crystal  space group  system  functional  remark  defect formation energy [eV]
intermetallic WPt<sub>5</sub>  Cmmm  neutral platinum vacancy defect (Vac<sub>Pt</sub>) (site 2 of 3), 36-atom cell, Pt-rich  PET-OMat-S (machine-learned potential)  -  1.28
scandium zirconium nitride Sc<sub>3</sub>ZrN<sub>4</sub>  Cmmm  neutral zirconium vacancy defect (Vac<sub>Zr</sub>), 32-atom cell, from the pure elements  HSE06  doubtful: it includes the strain energy of another functional's geometry  5.20
cadmium zinc sulfide CdZn<sub>6</sub>S<sub>7</sub>  C2  neutral copper at an interstitial site (Cu<sub>i</sub>), 28-atom cell, from the pure elements  PBEsol  -  2.75
Ga<sub>4</sub>In<sub>4</sub>As<sub>3</sub>Sb<sub>5</sub>  Pmm2  neutral arsenic self-interstitial (As<sub>i</sub>), 32-atom cell, from the pure elements  HSE06  doubtful: it includes the strain energy of another functional's geometry  2.43
scandium nickel silicide ScNi<sub>2</sub>Si  P6<sub>3</sub>/mmc  neutral scandium vacancy defect (Vac<sub>Sc</sub>), 32-atom cell, from the pure elements  HSE06  doubtful: it includes the strain energy of another functional's geometry  4.54
intermetallic Mo<sub>3</sub>IrPtAl<sub>3</sub>  R3  neutral iridium on the platinum site (Ir<sub>Pt</sub>), 32-atom cell, from the pure elements  PET-MAD-S 1.6 (machine-learned potential)  -  -0.19
FrRb2Br3  P-3m1  neutral Fr-on-Rb antisite, 24-atom cell, from the pure elements  HSE06  doubtful: it includes the strain energy of another functional's geometry  0.19
tantalum vanadium carbide Ta<sub>5</sub>VC<sub>3</sub>  P3m1  neutral vanadium on the tantalum site (site 3 of 5), 36-atom cell, from the pure elements  PET-MAD-S 1.6 (machine-learned potential)  -  0.42
Cd<sub>3</sub>Mg<sub>3</sub>S<sub>4</sub>Te<sub>2</sub>  Pm  neutral sulfur vacancy defect (Vac<sub>S</sub>) (next to 3 Cd and 1 Mg), 24-atom cell, from the pure elements  HSE06  doubtful: it includes the strain energy of another functional's geometry  3.01
lanthanum palladium bismuth antimonide La<sub>2</sub>Pd<sub>4</sub>BiSb<sub>3</sub>  P-4m2  neutral palladium on the antimony site (Pd<sub>Sb</sub>) (5-fold site), 30-atom cell, from the pure elements  PBEsol  -  2.19
indium gallium aluminum arsenide InGa<sub>3</sub>Al<sub>2</sub>As<sub>6</sub>  P1  neutral lithium at an interstitial site (Li<sub>i</sub>), 36-atom cell, from the pure elements  r²SCAN  -  0.47
Fe6CoPtNi4  Cm  neutral Pt-on-Ni antisite (site 1 of 4), 36-atom cell, from the pure elements  PBEsol  -  -0.27
MnTe<sub>2</sub> (manganese ditelluride)  Cmcm  neutral tellurium on the manganese site (Te<sub>Mn</sub>), 24-atom cell, Mn-rich  HSE06  doubtful: it includes the strain energy of another functional's geometry  2.61
intermetallic MgScCu<sub>2</sub>Ga<sub>2</sub>  P-3m1  neutral gallium on the scandium site (Ga<sub>Sc</sub>), 36-atom cell, from the pure elements  r²SCAN  -  2.33
intermetallic Y<sub>3</sub>Fe<sub>4</sub>Ga<sub>4</sub>  I-42m  neutral gallium vacancy defect (Vac<sub>Ga</sub>), 33-atom cell, from the pure elements  PBEsol  -  2.43
AlGa<sub>3</sub>AsSb<sub>3</sub>  P1  neutral antimony vacancy defect (Vac<sub>Sb</sub>) (site 2 of 3), 32-atom cell, from the pure elements  PET-OMat-S (machine-learned potential)  -  2.61
intermetallic Sr<sub>2</sub>Cu<sub>3</sub>Al<sub>6</sub>  P31m  neutral aluminum on the copper site (Al<sub>Cu</sub>), 33-atom cell, from the pure elements  r²SCAN  -  0.08
CrAsSe  Pca2<sub>1</sub>  neutral selenium vacancy defect (Vac<sub>Se</sub>), 24-atom cell, from the pure elements  MS0  doubtful: it includes the strain energy of another functional's geometry  3.17
In<sub>7</sub>N<sub>6</sub>As  P1  neutral indium vacancy defect (Vac<sub>In</sub>) (site 1 of 7), 28-atom cell, from the pure elements  r²SCAN+D4  -  1.93
NbMoSSe3  Pmm2  neutral Se-on-S antisite, 24-atom cell, from the pure elements  rVV10  -  0.58
LaPO<sub>4</sub> (lanthanum(III) phosphate)  P2<sub>1</sub>/c  neutral oxygen vacancy defect (Vac<sub>O</sub>) (site 3 of 4), 24-atom cell, from the pure elements  MACE-MPA-0+D3(BJ) (machine-learned potential)  -  5.06
calcium tin sulfide Ca<sub>2</sub>SnS<sub>4</sub>  Ama2  neutral sulfur self-interstitial (S<sub>i</sub>), 28-atom cell, from the pure elements  r²SCAN  -  0.74
SnPb<sub>6</sub>SSe<sub>6</sub>  Cm  neutral lead vacancy defect (Vac<sub>Pb</sub>) (site 3 of 6), 42-atom cell, from the pure elements  r²SCAN+rVV10  doubtful: it includes the strain energy of another functional's geometry  2.19
intermetallic Ca<sub>5</sub>Zn<sub>2</sub>Al  Fmmm  neutral aluminum on the zinc site (Al<sub>Zn</sub>), 32-atom cell, from the pure elements  r²SCAN+D3(BJ)  -  0.13